Calculated properties

Formula  Space group  System  Functional  Remark  Result
diffusion of the pair of substitutional C and a vacancy on N sites along the Σ3 (111)[1-10] symmetric tilt grain boundary in rock-salt TiN  -  -  RPBE  not checked against measurements  ΔE_seg (reference: same defect in bulk TiN, negative = segregation favored) -0.14 eV
AlN(10-10), with one OH on each top Al and one H on each top N  -  etch step *Al + *OH + HF(g) + NH3(g) → *Al-F + H2O(g) + NH3(g) (HF turning OH into H2O, with NH3 as the proton's relay), 0.93 nm² cell  HSE06-D3(BJ)//r2SCAN+rVV10  the saddle covers only a later part of the step; the surface is metastable, as it has a lower form  calculated transition-state bandgap of the thin slab with surface states 5.55 eV
In-doped wurtzite CdSe (P6₃mc) with In on 2.78% of the Cd sites (4.9×10²⁰ cm⁻³)  -  periodically arranged neutral impurities, cell dimensions from r2SCAN+rVV10 for the undoped crystal, no spin-orbit interaction  HSE06 on r2SCAN geometries  not checked against measurements  Fermi energy measured from the bottom of the conduction band in the dopant-free host with as many added electrons and a uniform neutralizing background 1.124 eV
isolated W adatom on 2 ML of pseudomorphic Zn on Cu(100)  -  -  r2SCAN+rVV10  a lower site may have been missed; the adatom is metastable, as it's lower once it enters or rearranges the surface; the adatom is partly embedded, or the surface buckles under it; functionals disagree on its spin; the added element's arrangement is assumed  energy change for site exchange with a surface atom -2.732 eV
bare Ir(111) surface  -  band of the bend of IrH bonded to 9 Ir (the lower in wavenumber of 2 such; 3 modes per cell) at the reacting site after the step H2 → H* + H* (H2 dissociates at a bond to H), A_cell = 1.0 nm²  r2SCAN+rVV10  such values missed their lab check in r2SCAN+rVV10; the product may have lower forms  position of the band's lowest-lying mode in the harmonic approximation 396 cm⁻¹; harmonic frequency ω of the band's highest-frequency mode 403 cm⁻¹
ordered Hf0.5Zr0.5O2  Pc, No. 7  Ta_{Hf}-Ga_{Hf}, alloy with ordered site occupancies, energetically preferred defect structure taken separately for each charge  HSE06  the supercell may bias an open shell's anisotropy; its two charges lie on unlike sites or axes; not checked against measurements  CTL (-1/-2) referenced to the valence band edge, cell volume changed hydrostatically by -1.5% 5.285 eV; CTL (-1/-2) referenced to the valence band edge, cell volume changed hydrostatically by +1.5% 5.030 eV; thermodynamic transition level ε(-1/-2) relative to the valence band maximum under -2% biaxial strain in the (001) plane 5.612 eV; ε(-1/-2) − E_VBM under [100] uniaxial stress at -1% strain 5.261 eV; ε(-1/-2) − E_VBM under [100] uniaxial stress at +1% strain 5.059 eV
(0001)-oriented wurtzite-phase ZnO, surface-hydroxylated to 5.6 bridging OH groups/nm²  -  O atom (bonded to C; accepting an H bond from O) of intact adsorbed acetylacetone (enol), surface concentration Γ = 0.92 nm⁻²  r2SCAN ΔSCF on r2SCAN+rVV10 geometries  the slab has an unscreened polarization field; at best metastable, as a reacted form is lower; a bond of the surface opens  final-state (screening) contribution to the O 1s binding energy shift from the substrate line 0.79 eV
pristine Ni(111)  -  ordered monolayer of the phosphonic acid C11H25O4P (R-PO(OH)2 → RPO3H* + ½ H2, R = 11-hydroxyundecyl), areal density 3.85 nm⁻², 1-molecule supercell  r2SCAN+rVV10 on rev-vdW-DF2 geometries  not checked against measurements; uncertain by about 0.2 μB  spin moment change Δms of the FM slab on coating 0.2 μB per molecule
reaction of Al(C2H5)3 with HBr to form Al(C2H5)2Br and C2H6 in the gas phase  -  -  PBE0-D3(BJ)//ωB97X-D3(BJ)  -  enthalpy of reaction at 298 K -184.6 kJ/mol
amorphous GaZnO_x (Ga/Zn = 2/1)  -  O atom (bonded to 2 Ga and 2 Zn; 2.44 Å from the defect) at an O vacancy holding two H (charge 0; as two H on metals; the missing O was bonded to 2 Ga and 2 Zn; nearest metals Ga at 2.2 Å, Ga at 2.4 Å, Zn at 2.5 Å, Zn at 2.6 Å and Ga at 3.6 Å)  r2SCAN  not checked against measurements; a learned potential made the glass; with the core hole its sign may differ  ΔEB(O 1s, initial state) with respect to the pristine-film O average -0.23 eV; initial-state O 1s core-level shift (CLS) from the same atom's binding energy in the pristine structure -0.19 eV
interstitial H near the interfaces of the HfO2/SiO2 stack on Si(001)  -  0.5 Å into a-SiO2 from interface 4, where SiO2 meets the lower (001) face of Si, +1 charge: 1 O neighbour(s), -1 charge: 1 Si neighbour(s)  HSE06  one site in one model; one charge is only metastable; its rebonding leaves an atom further out short of a bond; its depth differs with its charge; this method missed its lab check  Fermi energy relative to the Si VBM at which charge states 0 and -1 are equally stable -0.23 eV; trap depth below the Si conduction band, 0/-1 transition 1.36 eV; (0/-1) charge transition level above the a-HfO2 VBM 2.98 eV; thermodynamic transition level (0/-1), energy below the conduction band minimum of amorphous HfO2 2.57 eV; (0/-1) charge transition level above the a-SiO2 VBM 3.55 eV; thermodynamic transition level (0/-1), energy below the conduction band minimum of amorphous SiO2 3.92 eV
amorphous InZnO_x (In/Zn = 2/1)  -  O atom (bonded to 1 In and 3 Zn at 1.92 to 2.10 Å), defect-free quenched configuration #3  r2SCAN with semicore states  such values missed their lab check; a learned potential made the glass  ¹⁷O QCC (C_Q) 2.44 MHz
dissociation of adsorbed CHC(O)O into adsorbed CC(O)O and H on Rh(100)  -  -  rev-vdW-DF2  this method missed its lab check  activation energy from the adsorbed reactant 0.73 eV
otherwise clean Si0.25Ge0.75(001)-2×1  -  band of the Si-H stretch of SiH bonded to two Ge and Si (one mode per cell) at the reacting site before the step H* + H* → H2(g) (at neighbouring atoms of two dimers in one row (Si-H and Si-H)), A_cell = 2.5 nm²  r2SCAN+rVV10  -  harmonic vibrational frequency 2163 cm⁻¹; fundamental frequency in the Morse oscillator model 2084 cm⁻¹; harmonic frequency of the deuterated isotopologue (D replacing H) 1556 cm⁻¹
Nb at an Ti site in a-Ti47N33O20  -  mean value over the sites sampled  PBEsol on r2SCAN geometries  not checked against measurements; a learned potential made the glass; sites were chosen for an easy hop of the host's atom  binding energy of the solute–V_Ti pair at neighbouring sites (positive = bound) -0.01 eV; vacancy exchange barrier with a neighboring Ti vacancy 1.26 eV; difference in vacancy-mediated diffusion activation energy from Ti self-diffusion, taken as barrier difference less vacancy binding energy 0.23 eV
near-interface oxygen vacancy in the Al2O3/Ga-terminated GaAs(001) stack  -  4.7 Å into the amorphous Al2O3 from interface 2, the lower cation-terminated (001) face of GaAs against Al2O3, at a site bonded to 4 Al  TASK  one site in one model; shallow levels aren't counted; includes a wider rearrangement of the stack; a lower structure may be missing  equilibrium charge state with EF = E_VBM of GaAs 2 e; favored charge state under n-type-limit conditions, EF = EC of GaAs 0.00 e
dissociative ionization of gaseous FeBr(CO)3 into Fe(CO)3 + Br⁺ + 2 e⁻ by electron impact  -  -  CCSD(T)//ωB97X-D3(BJ)  not checked against measurements; some of this molecule's thresholds have a large triples correction; a ground state's spin is unsure; spin-contaminated  thermodynamic threshold (T = 0 K) 14.78 eV
low-density amorphous InGaZnO4 (5.24 g/cm³)  -  Ga atom (bonded to 4 O; to 5 O without the defect; 2.27 Å from the defect) at an O vacancy with one H 3.1 Å away (charge -1; as H on metal; the missing O was bonded to 1 In, 2 Ga and 1 Zn; the metals nearest to the vacant site are Zn at 1.6 Å, In at 2.0 Å, Ga at 2.3 Å, In at 3.2 Å and Ga at 3.4 Å)  HSE06 on r2SCAN geometries  such values missed their lab check; a learned potential made the glass; it may ionize in a larger cell; metals trap two of the electrons, and in HSE06 such forms are almost never as stable as charge +1; the sign means little, as η is near 1  nuclear quadrupole coupling constant C_Q of ⁷¹Ga 12.3 MHz
OsSi  Pm-3m  free-standing 0.83 nm thick (110) film, 4 atomic layers  RPBE on rescaled r2SCAN geometries  -  density of states at the Fermi level 0.429 states/(eV atom)
MoSi2  I4/mmm  S trapped at a vacancy of Mo, S next to 5 Si, including the vacancy's formation, S taken from H2S with release of H2, removed Mo referred to the pure element  r2SCAN+rVV10 on rescaled r2SCAN geometries  not checked against measurements; vacancy energies converge slowly with the cell's size in this crystal  E_sol (no ZPE) 5.79 eV; solution energy including r2SCAN zero-point energy 5.70 eV
the product complex of the gas-phase reaction Ru(dmpd)2 + Si(NH2)4 → Ru(dmpd)(NH2) + Si(NH2)3(CH(C(CH2)(CH3))2)  -  singlet; second reactant: a molecular model of an amino group; surface modeled: silicon nitride; dmpd: 2,4-dimethylpentadienyl  PBE0-D3(BJ)//ωB97X-D3(BJ)  not checked against measurements  enthalpy relative to the separated reactants at 298 K 137.6 kJ/mol
hydroxylated (001) face of monoclinic-phase HfO2 bearing 7.6 bridging OH groups per square nanometer  -  Cl atom (in Cl2Hf; bonded to Hf) of the adsorbed product of the step O-H* + O-HfCl3* → (O)2HfCl2* + HCl (earlier: HfCl4 binds at O-H and loses Cl as HCl), surface concentration Γ = 0.95 nm⁻²  r2SCAN ΔSCF on r2SCAN+rVV10 geometries  its lab check passed, but had no case like this; the product may have lower forms  Cl 2p3/2 binding energy (referenced to the vacuum level of the adsorbate-free surface, calibrated to one measured line) 203.72 eV
diamond (C)  -  V_{C}-Mg_{C}, total magnetic moment 2 μB for q = -2 and 1 μB for q = -3  DD-r2SCAN  an unsure charge correction  ΔQ in the one-dimensional configuration coordinate diagram (-2/-3) 0.23 amu^½ Å; largest atom displacement on changing charge state, -2/-3 0.02 Å
N2 molecule at an interstitial site in amorphous InGaZnO with an In:Ga:Zn ratio of 3:1:1  -  -  HISS  a learned potential made the glass; not checked against measurements; a lower hop is often missed; one hop doesn't show how mobile it is  standard deviation across sites next to voids of the minimum single-jump diffusion barrier of N2 (q = 0) 0.81 eV
amorphous In-Ga oxide (In:Ga = 1:1)  -  In atom (neighbours O at 2.01, 2.06, 2.09, 2.27 and 2.54 Å; nearest metal Ga at 3.30 Å; 3.92 Å from the defect) at an O vacancy with one H 3.2 Å away (charge 0; as H on metal; the missing O was bonded to 1 In and 2 Ga; the metals nearest to the vacant site are In at 1.6 Å, Ga at 2.0 Å, Ga at 2.7 Å, Ga at 3.5 Å and In at 3.7 Å)  HSE06 on r2SCAN geometries  not checked against measurements; a learned potential made the glass; this method's Ga and In couplings were 30 to 70% too small in two measured radicals; the isotropic part lacks core polarization; this form is never the stable one in HSE06  ¹¹⁵In isotropic hyperfine coupling constant 55.1 MHz; principal ¹¹⁵In hyperfine coupling constant of least magnitude 53.0 MHz; ¹¹⁵In A-tensor principal value (middle by absolute value) 53.1 MHz; ¹¹⁵In hyperfine interaction along the principal axis of strongest coupling 59.2 MHz
the aqueous cleavage of the Si-O bond of Si(OSiH3)3-OH (a cluster model of SiO2) by NH2O⁻  -  3 further explicit waters, etchant at 1 mol/L, associative path  ωB97M-V/C-PCM//B3LYP-D4  this method missed its lab check; the change with temperature is unreliable  base-10 logarithm of the per-bond Eyring rate in s⁻¹ at 80 °C and an etchant concentration of 1 mol L⁻¹ -0.3
bare MgO(100)  -  ordered monolayer of the carboxylic acid C9H18O2 (R-COOH → RCOO* + H*, R = octyl, H* on a surface anion)  optB88-vdW on rev-vdW-DF2 geometries  not checked against measurements; a small difference, which magnifies errors  ΔE per added molecule (3.25 → 3.79 molecules/nm², ΔE < 0 favorable) -2.6 eV; ΔE per added molecule (3.79 → 4.55 molecules/nm², ΔE < 0 favorable) -3.0 eV
(101)-oriented alpha-cristobalite SiO2 with 4.9 Q3 Si-OH surface sites per nm²  -  band of the bend of OH bonded to Si (mixed with the Si-O stretch of O bonded to Hf and Si; one mode per cell) at the reacting site after the step O-Hf(OMe)3* → O-HfH(OMe)2* + H2C=O (earlier: Hf(OMe)4 monomer binds at O-H and loses OMe as MeOH), A_cell = 1.6 nm²  r2SCAN+rVV10  such values missed their lab check in r2SCAN+rVV10; the product may have lower forms  harmonic vibrational frequency 1028 cm⁻¹
aqueous conversion of [Cr(C4H3O6)(H2O)3] (octahedral, quartet, ligand bound by 1 alcohol O and 2 carboxyl O, protonated at alcohol O) to [Cr(C4H4O6)(OH)(H2O)3] (octahedral, quartet, ligand bound by 1 alcohol O and 1 carboxyl O, protonated at alcohol O and carboxyl O)  -  balanced by liquid water; ligand, in any protonation state: L-tartrate  r2SCAN-D4/SMD//B3LYP-D4 with no outer waters  not checked against measurements  standard Gibbs energy change at 25 °C 34.5 kJ/mol
6L-WSe2, AbA CaC AbA CaC AbA BcB stacked  -  registry given bottom first, anions in caps  rev-vdW-DF2  not checked against measurements; sensitive to the choice of valence shells  vdW gap d_vdW between layers 1 and 2 from the bottom (atomic plane to atomic plane) 3.184 Å; vdW gap d_vdW between layers 2 and 3 from the bottom (atomic plane to atomic plane) 3.183 Å; vdW gap d_vdW between layers 3 and 4 from the bottom (atomic plane to atomic plane) 3.184 Å; vdW gap d_vdW between layers 4 and 5 from the bottom (atomic plane to atomic plane) 3.184 Å; vdW gap d_vdW between layers 5 and 6 from the bottom (atomic plane to atomic plane) 3.184 Å
Si–Ge bond cleavage in Si(GeH3)(OH)2-GeH3 (a cluster model of SiGe) by HF2⁻ in aqueous solution  -  with 4 extra explicit water molecules and 1 M etchant, via an associative route  ωB97M-V/SMD//B3LYP-D4  this method missed its lab check; ωB97M-V's barriers for Ge and SiGe are far above those from measured etch rates  free energy of activation ΔG_act (25 °C, max. rise from reactants or any prior minimum) 43.2 kJ/mol; base-10 logarithm of the per-bond Eyring rate in s⁻¹ at 25 °C and an etchant concentration of 1 mol L⁻¹ 5.2; log10 of the dilute-limit bimolecular TST rate constant per bond in M⁻¹ s⁻¹ at 25 °C 5.2
amorphous InGaO_x (In/Ga = 2/1)  -  O atom (bonded to 1 In and 2 Ga; to 2 In and 2 Ga without the defect; 3.16 Å from the defect) at two interstitial H from a split H2 (charge 0; as one H on metal and a hydroxyl; the metals nearest to either H are In at 1.7 Å, Ga at 2.5 Å, In at 2.7 Å, In at 2.8 Å and In at 3.0 Å)  HSE06 on r2SCAN geometries  such values missed their lab check; a learned potential made the glass  ¹⁷O QCC (C_Q) 5.34 MHz